First-principles data

Formula; Symmetry; Case; Method; Remark; Result
OCH3-terminated α-cristobalite SiO2(101) at 4.9 OCH3 nm⁻²; -; etch step (*O)3Si(OCH3) + H2O(g) → (*O)2Si(OCH3)(OH) + *OH (H2O breaking the Si-O back bond), 1.63 nm² cell; transition-state theory on rev-vdW-DF2//r²SCAN+rVV10; r2SCAN+rVV10 missed its lab check on barriers; "base-10 logarithm of the reaction rate in s⁻¹ per unoccupied site, starting from the gaseous reactant at 1 Torr and 25 °C -18.1; base-10 logarithm of the reaction rate in s⁻¹ per unoccupied site, starting from the gaseous reactant at 1 Torr and 250 °C -9.6; base-10 logarithm of the reaction rate in s⁻¹ per unoccupied site, starting from the gaseous reactant at 1 Torr and 600 °C -4.9; common logarithm of the rate coefficient in s⁻¹ for crossing the barrier from the adsorbed state at 25 °C -13.5; common logarithm of the rate coefficient in s⁻¹ for crossing the barrier from the adsorbed state at 250 °C -2.7; common logarithm of the rate coefficient in s⁻¹ for crossing the barrier from the adsorbed state at 600 °C 3.0"
amorphous In-Ga-Zn-O (In:Ga:Zn = 1:2:1); -; "Zn atom (bonded to 4 O; 3.97 Å from the defect) at interstitial H (charge +1; as a hydroxyl; nearest metals Zn at 2.3 Å, In at 2.4 Å, Ga at 2.6 Å, In at 2.6 Å and Ga at 2.8 Å)"; HSE06 on r²SCAN geometries; "such values missed their lab check; a learned potential made the glass"; ⁶⁷Zn quadrupole coupling constant (C_Q) 25.1 MHz
near-interface C vacancy at nitrided SiO2 on the polar faces of 4H-SiC; -; 0.8 Å into the 4H-SiC from interface 2, the C face, (000-1), of 4H-SiC against nitrided SiO2, at a site bonded to 1 O + 3 Si; TASK; "one site in one model; shallow levels aren't counted; the defect moves or rebonds away from this site"; "most stable defect charge state at the valence-band edge of 4H-SiC 2 e; lowest-formation-energy charge state at the 4H-SiC conduction band minimum 0.00 e"
baddeleyite (zirconium oxide); -; C-Sr pair (C_O–Sr_Zr), charge +2, at a 3-fold site of O, C1 symmetry, local vibrational mode: the highest of 3; r2SCAN; "its lab check passed, but had no case like this; the structure may be metastable in r2SCAN"; "vibrational frequency in the harmonic approximation 1308 cm-1; harmonic LVM frequency (defect carbon as ¹³C instead of ¹²C) 1276 cm-1; harmonic LVM frequency with one ¹⁶O located 1.30 Å from the defect C replaced by ¹⁸O 1290 cm-1"
the gas-phase ligand exchange AlF3 + Si(CH3)3(N(CH3)2) → Al(N(CH3)2)F2 + SiF(CH3)3; -; -; PW6B95-D3(BJ)//ωB97X-D3(BJ); "not checked against measurements; the saddle lies below the separated products"; singlet TS enthalpy relative to isolated reactants (T = 298 K) -60.0 kJ mol⁻¹
niobium trialuminide; No. 139; bound S–vacancy pair, with the vacancy on the Nb site,, S next to 8 Al; r2SCAN; -; "nearest S–Al separation 2.36 Å; S–vacancy distance (vacancy on the nearest ideal Nb site) 1.01 Å"
La2O3(0001) (hexagonal, hydroxylated, 10.0 OH/nm²); -; "band of the bend of OH bonded to Hf and La (mixed with the bend of OH bonded to three La; one mode per cell) at the reacting site after the step O-HfCl3* + H2O → O-HfCl2(OH)* + HCl (earlier: HfCl4 binds at O-H and loses Cl as HCl), 1.2 nm² cell"; r²SCAN+rVV10; "one of several forms of this termination; the product may have lower forms; less sure, as it couples to atoms that were held"; participation of the named motion in the band 67 %
an O vacancy with added H near the interface of amorphous HfO2 on amorphous Al2O3; -; 5.0 Å into the amorphous Al2O3 from interface 1; TASK; "one site in one model; the passivant doesn't stay bonded at the defect; includes a wider rearrangement of the stack; an unsure charge correction; its depth differs with its charge; the same calculation in HSE06 missed its lab check"; E(+3/+1) − E_V, with E_V of amorphous HfO2 2.43 eV
In transport along the coincidence interface of Rh(111) with α-Al2O3(0001), Al-terminated; -; matched at 3:1 surface cells, rotated by 30°, Al2O3 strained by -2.2% and -2.2%; RPBE; "the same calculation in r2SCAN missed its lab check; an idealized interface; the cell's two interfaces act on each other across the thin layer"; "energy of substitutional In relative to the lowest-energy In configuration there 0.24 eV; energy of the In–vacancy pair on the Rh lattice sites above the In ground-state configuration there 0.00 eV"
SiH3SiHSiH3/Si-terminated CoSi2(111) with an Cl precoverage of 9.0 nm⁻²; -; 1.12 nm² cell; optB88-vdW//rev-vdW-DF2; "the same calculation in rev-vdW-DF2 missed its lab check on clean surfaces; the layer rearranges into a higher form than its reference, and a lower one may exist; a bond is so stretched that an adsorbate may be little more than its pieces; an adsorbed state may be short-lived; may include a further rebuilding of the surface; the clean surface was searched harder than the layer"; adsorption energy penalty vs. the clean surface (positive = weaker binding) 2.36 eV
α-aluminium oxide; No. 167; F-F pair (F_O–F_O), charge -1, spin 1/2, about C1 symmetry, nucleus: O with 3 Al at 1.82 to 1.89 Å, 2.45 Å from the atom with the most spin; PBEsol on HSE06 geometries; this charge is never the stable one; "isotropic ¹⁷O hyperfine constant A_iso -75.0 MHz; anisotropic ¹⁷O hyperfine coupling constant b (A∥ = a + 2b) -5.78 MHz; ¹⁷O quadrupolar coupling constant C_Q 2.87 MHz; spin density integrated over the atom's Voronoi cell 0.047 electrons"
cyclo[CCCHCHCH]* on Al/Cu-terminated η2 CuAl (001) (cell axes b < c < a); -; -; RPBE//rev-vdW-DF2; the same calculation in rev-vdW-DF2 missed its lab check; ΔE_form (ref. CH4(g) and H2(g)) 7.06 eV